- Sr$_{2}$EuTe$_{3}$ [#164]: r2SCAN+rVV10 magnetisation μ$_{0M}$ 0.37 T
- Y$_{2}$Ni$_{15}$Cu$_{2}$ [#166]: r²SCAN formation enthalpy -0.2 eV/atom
- Ca$_{3}$PbBr$_{8}$ [#186]: r2SCAN+rVV10 average QTAIM charge of Ca 1.56 e, average QTAIM charge of Pb 1.22 e, average QTAIM charge of Br -0.74 e
- Ni$_{2}$Se$_{3}$O$_{8}$ [#15]: r2SCAN+U shortest Se–O bond length 1.67 Å, shortest Ni–O bond length 2.02 Å